formula	space group	theory	remark	result
ordered Cs0.25K0.75HS	R3m	PBEsol	-	hole mass (harmonic mean over directions) 0.948 m_e; elastic constant C11 23.04 GPa; elastic constant C12 15.80 GPa; elastic constant C13 8.68 GPa; elastic constant C33 15.25 GPa; elastic constant C44 8.47 GPa
NiPtGeO6	Cm	LDA+U	doubtful	hole mass (harmonic mean over directions) 2.888 m_e
CsRb2Au3	P4/mmm	rSCAN	-	hole mass (harmonic mean over directions) 0.185 m_e
ScAl5N6	P31m	LDA	doubtful	hole mass (harmonic mean over directions) 1.212 m_e
magnesium iron hexahydride (Mg2FeH6)	Fm-3m	LDA	doubtful	hole mass (harmonic mean over directions) 6.996 m_e
K2FeGeTe4	I-42m	r2SCAN	doubtful: the gap is so narrow that the bands may be inverted	hole mass (harmonic mean over directions) 0.560 m_e
Ba3MgO4	P63/mmc	PBEsol	doubtful: two programs disagree under PBEsol	hole mass (harmonic mean over directions) 0.895 m_e
KRbI2BrCl	P1	MGGAC	doubtful	hole mass (harmonic mean over directions) 2.361 m_e
SnC2N2O2	P-1	r2SCAN+rVV10	-	hole mass (harmonic mean over directions) 1.148 m_e
rubidium tantalate (RbTaO3)	R-3	revTPSS	-	hole mass (harmonic mean over directions) 1.710 m_e
PtTeCl2	P-1	rVV10	doubtful	hole mass (harmonic mean over directions) 1.279 m_e
Pb5SSe2Te2	R3m	PBEsol	doubtful	hole mass (harmonic mean over directions) 0.111 m_e
Pb6S2Te3Se	Amm2	TPSS	-	hole mass (harmonic mean over directions) 0.154 m_e
MnGe4S2Se3	R3m	PBEsol	not the ground state; doubtful: the gap is so narrow that the bands may be inverted	hole mass (harmonic mean over directions) 0.266 m_e
InGaAlAs3	Cm	PBEsol	-	hole mass (harmonic mean over directions) 0.095 m_e; shear modulus (Hill average) 35.55 GPa; Young's modulus (Hill average) 90.28 GPa; Poisson's ratio (Hill average) 0.270; Vickers hardness (empirical estimate) 5.368 GPa
TlHgRhI6	P312	r2SCAN-L	-	hole mass (harmonic mean over directions) 0.946 m_e
Rb2CaCl2I2	I4/mmm	PBEsol	-	hole mass (harmonic mean over directions) 1.187 m_e; shear modulus (Hill average) 7.95 GPa; Young's modulus (Hill average) 20.58 GPa; elastic constant C11 42.08 GPa; elastic constant C12 9.97 GPa
ordered SrSe0.25Te0.25S0.5	Cmmm	r2SCAN	-	hole mass (harmonic mean over directions) 0.483 m_e; highest zone-centre vibration of the computed cell 200.0 cm⁻¹; energy of mixing from Sr4SeTe3 and Sr4SeS3 in the Cmmm structure 49.19 meV/atom
K3TlBr4	Pm-3m	LDA	-	hole mass (harmonic mean over directions) 0.284 m_e; energy of mixing from KBr and TlBr in the Fm-3m structure -5.481 meV/atom
AgHfVO5	C2/c	r2SCAN	doubtful: it relaxed to a cell whose proportions differ from the given one's by over 8%	hole mass (harmonic mean over directions) 3.661 m_e
RbZnP	P-6m2	MS1	-	hole mass (harmonic mean over directions) 0.250 m_e
Cu2MgI4	I-42m	r2SCAN	-	hole mass (harmonic mean over directions) 0.875 m_e; highest zone-centre vibration of the computed cell 269.4 cm⁻¹
BeCd3SeTe3	Amm2	mBEEF	-	hole mass (harmonic mean over directions) 0.273 m_e
YAl2InO6	R-3	LDA	doubtful	hole mass (harmonic mean over directions) 4.034 m_e